H diffusion along the Σ11 (113)[1-10] symmetric tilt grain boundary in bcc Mo by r2SCAN (remark: this method missed its lab check) => segregation energy relative to the most stable site in bulk Mo (negative = favourable) -0.92 eV